Compound & Space group & System & Method & Nearest H–N separation [Å] & Distance from H to the nearest occupied ideal N lattice site [Å] & Separation between the hydrogen atom and the closest vacant molybdenum lattice site [Å] \\
\hline
MoN (molybdenum mononitride) & Pnma & H at a vacancy trap on the Mo sublattice, nearest neighbors of H: 1 N & DFT-r2SCAN & 1.04 & 1.06 & 1.1 \\